In2Se3-tet on SiH / r2SCAN+rVV10 / interface dipole: 0.022 eV
Fd-3m Bi2Sn2O7(110) on P-4m2 AlInAs2(100) [zincblende (110)] / r2SCAN+rVV10 / interface dipole: -0.32 eV
I41md TaP(001) on F-43m CdTe(100) / r2SCAN+rVV10 / interface dipole: 0.42 eV
bilayer with gallium selenide on top of bismuth telluride / r2SCAN+rVV10 / interface dipole: -0.038 eV
F-43m BeS(111)A on F-43m BAs(111)B, fit 4 / r2SCAN+rVV10 / interface dipole: 0.12 eV
orthorhombic barium titanate (010)/AlGa3N4(010) [wurtzite (11-20)] / r2SCAN+rVV10 / interface dipole: -1.54 eV
Bi2Se3 on InSe / r2SCAN+rVV10 / interface dipole: 0.008 eV
Ni3Sn4(100)/hexagonal gallium nitride (10-10) / r2SCAN+rVV10 / interface dipole: -0.42 eV
ScPd3(110)/indium antimonide (110) / r2SCAN+rVV10 / interface dipole: -0.13 eV
cobalt monogermanide (001)/AlGaAs2(001) [zincblende (100)] / r2SCAN+rVV10 / interface dipole: -0.19 eV
P213 PdGa(110) on P3121 GeO2(10-11) / r2SCAN+rVV10 / interface dipole: -0.10 eV
zirconium disilicide (010)/magnesium germanium nitride (100) / r2SCAN+rVV10 / interface dipole: 1.03 eV
PZT 50/50 (110) [perovskite (100)]/potassium magnesium fluoride (100) / r2SCAN+rVV10 / interface dipole: 1.63 eV
AuSn(10-11)/manganese(II) oxide (100) / r2SCAN+rVV10 / interface dipole: 0.80 eV
lanthanum zirconate (110)/La3TaO7(001) / r2SCAN+rVV10 / interface dipole: 0.19 eV
I41md NbP(001) on P63mc GaN(10-10) / r2SCAN+rVV10 / interface dipole: 0.11 eV
cubic lead titanate (110)/cubic lanthanum oxide (110) / r2SCAN+rVV10 / interface dipole: 1.47 eV
SiGe(110)/gallium phosphide (110) / r2SCAN+rVV10 / interface dipole: 0.09 eV
rhombohedral barium titanate (11-20)/MgAs4(100) / r2SCAN+rVV10 / interface dipole: -0.46 eV
Ti2AlN(0001)/zinc aluminate (111) / r2SCAN+rVV10 / interface dipole: 0.71 eV
magnesium chloride (0001)/indium nitride (0001)A / r2SCAN+rVV10 / interface dipole: 1.19 eV
Si3Ge(112) [diamond structure (110)]/bismuth stannate (110) / r2SCAN+rVV10 / interface dipole: 0.19 eV
lithium(110)/trigonal silica(01-11) / r2SCAN+rVV10 / interface dipole: 0.16 eV
bilayer with bismuth telluride on top of tin disulfide / r2SCAN+rVV10 / interface dipole: -0.133 eV
P213 PtAl(100) on I-43d Sc4C3(100) / r2SCAN+rVV10 / interface dipole: 1.89 eV
bilayer with CdPSe3 on top of bismuth tellurobromide / r2SCAN+rVV10 / interface dipole: -0.017 eV
niobium diarsenide (20-1)/boron carbide (010) / r2SCAN+rVV10 / interface dipole: 0.08 eV
magnesium germanium phosphide (001)/strontium peroxide (001) / r2SCAN+rVV10 / interface dipole: 1.51 eV
bilayer with bismuth telluride on top of zirconium nitride iodide / r2SCAN+rVV10 / interface dipole: 0.08 eV
bilayer with tin monosulfide on top of tin disulfide / r2SCAN+rVV10 (remark: unreliable, as it has next to no gap) / interface dipole: -0.284 eV
Nb2B3(010)/bismuth scandate (010) / r2SCAN+rVV10 / interface dipole: 0.29 eV
I-4 Ti3Ge(101) on P-6c2 BaTiSi3O9(11-20) / r2SCAN+rVV10 / interface dipole: -0.99 eV